Computed values

crystal; symmetry; case; method; remark; result
Mg9InSn2; P4/mmm; Tl atom occupying an In lattice site, 1 in 4; r2SCAN+SOC; -; N(E) within ~0.4 eV of EF 0.360 states/eV per atom
Sr2CaIn2As4; P-1; neutral O at an interstitial site, 36-atom cell; AM05; -; "calculated largest energy gap near the Fermi level 0.266 eV; calculated HOMO-LUMO energy gap ΔEHL 0.266 eV"
hexagonal MnCoGe; P63/mmc; Pb substituting for Mn, 1 in 12; HISS; -; "N(E) within ~0.4 eV of EF 0.293 states/eV per atom; spin polarization near the Fermi level -6.62 %; total spin moment per cell 56.81 μB; maximum local spin moment 4.273 μB"
Ba2Rh3PdSb4; P-4m2; neutral Sb antisite on the Rh site (5-fold site), 30-atom cell, from the pure elements; HSE; doubtful: it includes the strain energy of another functional's geometry; ΔEf 1.19 eV